Calculations on IrCuGa3 (space group C2/m) with r2SCAN yield an elastic stiffness constant C11 of 218 GPa, an elastic stiffness constant C12 of 95.0 GPa, an elastic stiffness constant C13 of 102 GPa, an elastic stiffness constant C22 of 208 GPa, an elastic stiffness constant C23 of 82.8 GPa and an elastic stiffness constant C33 of 212 GPa.
Calculations on monoclinic CoCa5O6 (space group C2/m) with r2SCAN+U yield an elastic stiffness constant C46 of -4.6 GPa.
Calculations on tetragonal GaMnFe2 (space group I4/mmm) with r2SCAN yield a local magnetic moment on Fe of 2.89 μ_B, a local magnetic moment on Mn of 3.51 μ_B and a local magnetic moment on Ga of -0.13 μ_B.
With r2SCAN, we obtain for tetragonal InNi2Zr2Sb (space group I-42d) a linear pressure coefficient of E_g of 5.7 meV/GPa, a computed volume deformation potential of the band gap a_V of -0.74 eV, a computed slope of the minimum direct gap vs. ln(V/V_0) of -0.74 eV and a modulus of hydrostatic compression of 129 GPa.
Calculations on orthorhombic Na2RbAs (space group Pmmn) with r2SCAN+rVV10 shifted to the HSE06 gap yield a refractive index extrapolated to infinite wavelength of 2.65, a high-frequency dielectric constant of 7.01, a n at 589 nm of 2.92, a long-wavelength birefringence of 0.156, a birefringence Δn at 589 nm of 0.288 and a direct absorption edge (α = 1 μm⁻¹) of 0.82 eV.
With r2SCAN, we obtain for orthorhombic MnVHf (space group Imma) an elastic stiffness constant C44 of 62.3 GPa, an elastic stiffness constant C55 of 69.4 GPa and an elastic stiffness constant C66 of 62.2 GPa.
With r2SCAN, we obtain for Ag2Au3In2 (space group C2/m) an optical reflectivity R at 450 nm of 73 %, an optical reflectivity R at 550 nm of 76 %, an optical reflectivity R at 633 nm of 79 % and an optical reflectivity R at 650 nm of 80 %.
Calculations on tetragonal In2AsSe (space group P4/mmm) with r2SCAN yield a DOS at E_F of 0.22 per eV per atom.